Simulation summary

## In7Sn5 [Pmm2]
PBEsol+D3(BJ) results
formation energy: -0.05 eV/atom

## Ta5Nb4Pd [P4/mmm]
DFT (r2SCAN) results
formation energy: -0.05 eV/atom

## Ag6O8Zn [No. 225]
MACE-MPA-0 (machine-learned potential) results
formation energy: -0.33 eV/atom

## In2PtSc [No. 63]
OFR2 results
remark: doubtful: it includes the strain energy of another functional's geometry
formation energy: -0.71 eV/atom

## Y6As5Bi [C2/m]
DFT (r2SCAN) results
formation energy: -1.70 eV/atom

## ordered Sc3Hf0.5Zr0.5O [No. 8]
DFT-PBEsol results
formation energy: -1.22 eV/atom

## BiSn4Te5 [No. 87]
PET-MAD-S 1.6 (machine-learned potential) results
formation energy: -0.25 eV/atom

## CaHf2Ir2 [No. 139]
vdW-DF-cx results
remark: doubtful: it includes the strain energy of another functional's geometry
formation energy: -0.71 eV/atom

## Ca2CuO6Ru [No. 146]
WC results
remark: doubtful: it includes the strain energy of another functional's geometry
formation energy: -1.75 eV/atom

## Co2MnNiPt4 [No. 42]
DFT-PBEsol results
formation energy: -0.13 eV/atom

## FeNi2 [I41/amd]
MACE-MPA-0 (machine-learned potential) results
formation energy: -0.07 eV/atom

## AuBa4Sr [No. 11]
BLYP+D3(BJ) results
remark: doubtful: it includes the strain energy of another functional's geometry
formation energy: -0.11 eV/atom

## Cr2MoN4Nb [No. 156]
DFT (r2SCAN) results
formation energy: -0.62 eV/atom

## HfZr4PtS12 [C2/m]
DFT (LDA) results
remark: doubtful: it includes the strain energy of another functional's geometry
formation energy: -1.61 eV/atom

## GaNi2Y [No. 194]
hybrid DFT (HSE06) results
remark: doubtful: it includes the strain energy of another functional's geometry
formation energy: -0.60 eV/atom

## Ba6Ni5O15 [No. 155]
AM05 results
remark: doubtful: it includes the strain energy of another functional's geometry
formation energy: -1.86 eV/atom

## Ca3Rh [No. 62]
TM results
remark: doubtful: it includes the strain energy of another functional's geometry
formation energy: -0.19 eV/atom

## MoTaW [No. 42]
DFT-PBEsol results
formation energy: -0.08 eV/atom

## CGe4Sn3 [No. 156]
hybrid DFT (HSE06) results
remark: doubtful: it includes the strain energy of another functional's geometry
formation energy: 0.41 eV/atom

## Al2GaS3 [C2/m]
PBEsol+D3(BJ) results
remark: doubtful: it includes the strain energy of another functional's geometry
formation energy: -0.82 eV/atom

## AuMg5Zn2 [No. 140]
r2SCAN+SOC results
remark: doubtful: it includes the strain energy of another functional's geometry
formation energy: -0.23 eV/atom

## S3SeSnZn2 [No. 8]
PET-MAD-S 1.6 (machine-learned potential) results
formation energy: -0.73 eV/atom

## MgTaGe [P4/nmm]
hybrid DFT (HSE06) results
remark: doubtful: it includes the strain energy of another functional's geometry
formation energy: -0.30 eV/atom

## Br4ClI3 [No. 44]
PBEsol+D3(BJ) results
remark: doubtful: it includes the strain energy of another functional's geometry
formation energy: -0.49 eV/atom